* Cu2VO3 (space group P-62c): r2SCAN+U formation energy -1.50 eV/atom